With LAK on r2SCAN geometries, we obtain for an O atom (bonded to 1 In, 1 Ga and 1 Zn; 3.53 Å from the defect) at an O vacancy (charge 0; the missing O was bonded to 1 In and 2 Zn; nearest metals In at 1.7 Å, Zn at 1.7 Å, Zn at 2.9 Å, Ga at 3.1 Å and Ga at 3.3 Å) in amorphous InGaZnO4 with a low mass density of 5.24 g cm⁻³ (remark: such values missed their lab check; a learned potential made the glass) a nuclear quadrupole coupling constant C_Q of ¹⁷O of 5.03 MHz.

Calculations on a near-interface V_O at Si(001)/SiO2, interface model 2 (0.8 Å into the Si from interface 1) with HSE (remark: one site in one model; shallow levels aren't counted) yield a stable charge state throughout the Si band gap of 0.00 e.

With r²SCAN, we obtain for an ordered alloy with Be substituting for 1 of 16 Si atoms in silicon (Si) (Fd-3m) (neutral Si15Be cell of symmetry F-43m, in tension along [111], other stresses relaxed) a length of the most stretched Si–Si bond at 0% tensile strain of 2.350 Å, a length of the most stretched Si–Si bond at 1% tensile strain of 2.363 Å, a length of the most stretched Si–Si bond at 2.5% tensile strain of 2.380 Å, a length of the most stretched Si–Si bond at 5% tensile strain of 2.410 Å, a length of the most stretched Si–Si bond at 7.5% tensile strain of 2.451 Å and a length of the most stretched Si–Si bond at 10% tensile strain of 2.500 Å.

With ωB97M-V//r2SCAN+rVV10, we obtain for the reaction O-H* + O-InMe2* → (O)2InMe* + CH4 (later ligand exchange; following O-H* + InMe3 → O-InMe2* + CH4; the grafted In is bonded to one O of the surface) on OH-terminated amorphous SiO2 (4.1 OH/nm²) (1.45 nm² cell) (remark: r2SCAN+rVV10 missed its lab check on barriers; one patch of a glass that a learned potential made) an activation energy Ea of 1.21 eV and a reverse activation energy from the adsorbed products of 1.19 eV.

Calculations on the reaction B-O + H2O → B-OH + H-O of one molecule with one B-O bond in amorphous Si30B8O72 (borosilicate glass, 4 B : 15 Si) (at one 1.37 Å bond picked for a low product, with the attacked B bonded to 3 O, and the leaving O to 2 B at an angle of 130° to the bond) with transition-state theory on r2SCAN+rVV10 (remark: not checked against measurements; the glass is a bond-switching model; no tunnelling or back reaction) yield a log10(A/s⁻¹) at 25 °C (ZPE term included in A) of 14.7, a log10 of the rate constant in s⁻¹ from the pre-reaction complex at 400 °C of 6.7, a log₁₀ of the pseudo-first-order rate constant per bond in s⁻¹, in equilibrium with gas at 1 bar and 400 °C of 1.6, a log10(A/s⁻¹) at 400 °C (ZPE term included in A) of 13.6, a log10 of the rate constant in s⁻¹ from the pre-reaction complex at 900 °C of 9.3 and a log₁₀ of the pseudo-first-order rate constant per bond in s⁻¹, in equilibrium with gas at 1 bar and 900 °C of 3.2.

Calculations on a Cl–O defect pair (Cl_O–O_i) in sapphire (aluminium oxide) (charge +1, C1 symmetry, atom: the defect's O, with 1 O and 2 Al as neighbours) with r²SCAN (remark: the structure may be metastable in r2SCAN) yield a single-atom spring constant k_max along the stiffest direction with all other atoms clamped of 44.9 eV/Å², a second-largest eigenvalue of the single-atom Hessian (all other atoms frozen) of 21.8 eV/Å² and a minimum principal value of the onsite force-constant tensor Φii (all other atoms clamped) of 6.80 eV/Å².

With rev-vdW-DF2, we obtain for SiCl4* on Ru(0001) a ZPE change on adsorption of 0.01 eV, a net atoms-in-molecules (AIM) charge of the adsorbate of -0.04 e, an adsorption-induced work function shift Δφ for a surface area of 1.02 nm² per adsorbate of -1.02 eV and a top harmonic vibrational frequency of the adsorbed species of 581 cm-1.

With RPBE//rev-vdW-DF2, we obtain for the reaction Ti(C6H6)2* → Ti(cyclo[CCHCHCHCHCH])(C6H6)* + H* on Si-terminated TiSi(210) (axes b < c < a) a barrier height from the adsorbed reactant to the transition state of 1.09 eV and a transition-state energy relative to the gas-phase reactant of 1.19 eV.

With detailed balance with unit sticking on RPBE//rev-vdW-DF2, we obtain for WBr4 adsorbed on W(110) (remark: the same calculation in rev-vdW-DF2 missed its lab check on binding energies; some starts fell apart, so it may be short-lived) a log10(k_des/s⁻¹) at 200 °C of -19.6, a log10(k_des/s⁻¹) at 300 °C of -13.0 and a log10(k_des/s⁻¹) at 400 °C of -8.4.

Calculations on the aqueous cleavage of the Si-C bond of Si(OH)3-C≡CH (a cluster model of a low-k film, as made or after a plasma) by HF2⁻ (3 further explicit waters, etchant at 1 mol/L, associative path) with PBE0-D3(BJ)/SMD//B3LYP-D4 (remark: this method missed its lab check) yield a ΔG of the reactant complex vs. separated reactants (25 °C) of 1.2 kJ/mol, a relative Gibbs energy of TS1 (Si-F formation, 25 °C, separated reactants taken as zero) of 51.4 kJ/mol, a ΔG(INT1, adduct) at 25 °C relative to separated reactants of 29.2 kJ/mol, a Gibbs energy of the second transition state relative to the separated reactants (Si-C breaks, 25 °C) of 60.0 kJ/mol, a ΔG of the second intermediate vs. separated reactants (bond broken, new group bound to the center, 25 °C) of 27.0 kJ/mol and a ΔG‡ of TS3 (step with 2 H transfers) with respect to the separated reactants at 25 °C of 32.4 kJ/mol.

With GGA-PBEsol, we obtain for chlorine at the coincidence-lattice interface of copper (111) with the tantalum-terminated (0001) face of WC-type TaN (one solute atom per 0.66 nm², matched at 4:3 surface cells, rotated by 30°, TaN strained by -0.6% and -0.6%) (remark: the same calculation in r2SCAN missed its lab check; an idealized interface, with no sites tried inside the TaN; the conductor would break within itself first) a Rice-Wang ΔW_sep per solute, solute retained on the cleaved TaN surface (< 0 embrittling) of -4.71 eV.

With ωB97M-V//r2SCAN+rVV10, we obtain for the reaction Zr* + 4 F* + 2 PMe3(g) → Zr vacancy + ZrF4(PMe3)2(g) at a top Zr atom (originally bonded to 6 F) on (-111) surface of β-ZrF4 (1.80 nm² cell) (remark: not checked against measurements) an overall energy of reaction per atom etched of 1.17 eV.

Calculations on an O vacancy in amorphous In2O3 (180-atom sample no. 7) with HSE06 + transition-state theory with r2SCAN prefactors (remark: a learned potential made the glass; not checked against measurements; corrected for the glass's own relaxation) yield a log₁₀(D / cm² s⁻¹) in charge state +2 at 100 °C of -22.0, a log₁₀(D / cm² s⁻¹) in charge state +2 at 200 °C of -17.4, a log₁₀(D / cm² s⁻¹) in charge state +2 at 300 °C of -14.3 and a log₁₀(D / cm² s⁻¹) in charge state +2 at 400 °C of -12.1.

With r²SCAN, we obtain for β-phase Ga2O3 (C2/m) at a doping level of 1.6×10²¹ cm⁻³ (Br substituting for 2.78% of the O atoms) (periodic array of neutral dopants, site beside 3 Ga (1 of them tetrahedral), at the undoped r2SCAN lattice, no spin-orbit coupling) (remark: the same calculation in HSE06 missed its lab check; forms that distort the whole host were lower) a calculated host band gap change from the same number of free electrons alone (jellium countercharge, no dopant atoms) of -0.020 eV, an optical gap widening in a charged cell of the undoped host with as many extra electrons and a uniform positive background of 1.356 eV, an optical effective mass of the undoped host with the same number of electrons added in a jellium background of 0.483 m₀ and an unscreened plasma energy Ep of the undoped host with an equal conduction-electron density on a uniform positive background of 2.13 eV.

Calculations on antiparallel bilayer HfS2 sliding from AbC AcB to AbC BaC stacking (under a vertical pressure of 8 GPa, sites lettered from the bottom, anions in capitals) with r2SCAN+rVV10 (remark: this method missed its lab check) yield a shear domain wall width (Frenkel-Kontorova model) of 2.31 nm.

With r²SCAN, we obtain for B at an interstitial site (B_i) in tetragonal perovskite barium titanium oxide (remark: the perfect host is probably unstable at 0 K) a Bader charge of the B atom in charge state +3 of 2.36 e.

With ωB97M-V//ωB97X-D3(BJ), we obtain for gaseous GaClBr2 (name: dibromochlorogallium) a positive-ion energy change on relaxing from the neutral's geometry of -0.63 eV and an energy change on structural relaxation of the anion after vertical electron attachment of -1.34 eV.

Calculations on the tetragonal polymorph of HfO2 (P42/nmc) with silicon replacing 3.12% of the host cations (stress-free, one quasi-random Hf31SiO64 cell) with GGA-PBEsol (remark: not checked against measurements) yield a short lattice constant of the pseudocubic cell of 5.038 Å, a pseudocubic lattice parameter bpc, with apc ≤ bpc ≤ cpc of 5.038 Å and a longest pseudocubic lattice constant of 5.166 Å.

With scalar-relativistic ωB97M-V, we obtain for a single gas-phase pair of neutral Ne and Tl atoms (lowest electronic state found, relative to the separate atoms) (remark: not checked against measurements; lacks spin-orbit coupling, which matters here) a V(r = 0.9 Å) of 162.8 eV, a V(r = 1 Å) of 105.9 eV, a V(r = 1.1 Å) of 69.32 eV, a V(r = 1.2 Å) of 44.74 eV, a V(r = 1.3 Å) of 29.01 eV and a V(r = 1.4 Å) of 18.96 eV.

Calculations on Ta vacancy (V_Ta) diffusion in tantalum disilicide (TaSi2) (P6222) (self-diffusion) with optB86b-vdW on r2SCAN geometries (remark: not checked against measurements; activation energies built on it missed their lab check) yield a barrier to long-range 3D migration of 5.38 eV.

Calculations on CH4 adsorbed on fluorinated β-Ga2O3(010) with 2.9 terminal and 8.7 bridging F per nm² (coverage 0.73 per nm², intact) with HSE06-D3//r2SCAN+rVV10 (remark: not checked against measurements; the surface is metastable, as it has a lower form) yield a ΔE_ads (negative means binding) of -0.22 eV.

With B2GP-PLYP-D3(BJ)//ωB97X-D3(BJ), we obtain for the dissociative attachment process e + GeH2F2 → F + GeH2F⁻ in the gas phase (remark: not checked against measurements) a thermochemical onset at 0 K of 3.58 eV.

With LAK on r2SCAN geometries, we obtain for an O atom (bonded to 4 In; 3.09 Å from the defect) at an O vacancy holding two H (charge 0; as two H on metals; the missing O was bonded to 3 In; nearest metals In at 1.9 Å, In at 2.1 Å, In at 2.1 Å, In at 3.7 Å and In at 3.7 Å) in amorphous In-Ga-O with In:Ga = 3:1 (remark: such values missed their lab check; a learned potential made the glass) a nuclear quadrupole coupling constant C_Q of ¹⁷O of -1.39 MHz.

With optB88-vdW//rev-vdW-DF2, we obtain for the Langmuir–Hinshelwood step Cl* + H2O* → HCl* + OH* over silicon-terminated C49-TiSi2(021) (a < c < b cell) (remark: the same calculation in rev-vdW-DF2 missed its lab check) an activation barrier with respect to the separately adsorbed reactants of 0.72 eV.

Calculations on tetragonal (P42/nmc) HfO2 (clamped to the polar phase's (011) plane at 0% biaxial strain, in its own lowest orientation) with LDA (remark: not checked against measurements) yield a short lattice constant of the pseudocubic cell of 4.992 Å, a pseudocubic lattice parameter bpc, with apc ≤ bpc ≤ cpc of 4.993 Å and a longest pseudocubic lattice constant of 5.182 Å.

Calculations on gaseous AsH2I (name: iodoarsine) with ωB97M-V//ωB97X-D3(BJ) (remark: the ion may have a lower form) yield a positive-ion energy change on relaxing from the neutral's geometry of -0.05 eV.

Calculations on CH2C(ads) → CH2(ads) + C(ads) on θ-CuAl2(001) with Al termination with harmonic transition-state theory on optB88-vdW//rev-vdW-DF2 (remark: the same calculation in rev-vdW-DF2 missed its lab check on barriers) yield a log10 of the forward rate constant in s⁻¹ at 200 °C of -3.7, a log10 of the forward rate constant in s⁻¹ at 300 °C of -0.8, a log10 of the forward rate constant in s⁻¹ at 400 °C of 1.3 and a log10 of the site-normalized backward rate constant in s⁻¹ at unit coverages, 300 °C of -2.7.

With r2SCAN+rVV10, we obtain for wurtzite GaN with Sc on 25% of the cation sites, with the dopants filling whole columns along c (stress-free, Ga36Sc12N48 cell) (remark: this method missed its lab check) a basal-plane high-frequency permittivity ε∞,11, 3 ∥ c of 5.69 and an ε∞ (E ∥ c) of 5.77.

Calculations on the rock-salt phase of MgO ((001) film at +1% biaxial strain, space group I4/mmm, pseudocubic axes a ≤ b) with GGA-PBEsol (remark: the same calculation in PBEsol on the r2SCAN+rVV10 structure missed its lab check) yield an aa component of the electronic dielectric tensor of 3.21, an ion-clamped dielectric constant along b of 3.21 and an optical permittivity ε∞ along c of 3.17.

Calculations on NbPSe (Immm) (r2SCAN structure, axes a < b < c) with HSE yield a Fermi velocity averaged over the Fermi surface of 4.95 ×10⁵ m/s.

Calculations on Mo on Al's site in NiAl (Pm-3m) with RPBE (remark: not checked against measurements) yield an E_f − E_f,min for Mo sites, Ni-rich limit bounded by zero native defect formation energy of 0.00 eV, an E_f − E_f,min for Mo sites, Al-rich limit bounded by zero native defect formation energy of 1.22 eV and a defect formation energy relative to the lowest-energy Mo site, with chemical potentials halfway between their extremes of 0.32 eV.

With HSE06 on r2SCAN geometries, we obtain for a Ga atom (bonded to 5 O; 3.48 Å from the defect) at an O vacancy (charge +2; the missing O was bonded to 2 Ga and 1 Zn; nearest metals Ga at 2.0 Å, Zn at 2.4 Å, Ga at 2.9 Å, Ga at 3.0 Å and Ga at 3.1 Å) in amorphous Ga-Zn-O with Ga:Zn = 5:1 (remark: such values missed their lab check; a learned potential made the glass; includes a lasting rearrangement of the glass) a ⁷¹Ga C_Q of -8.9 MHz.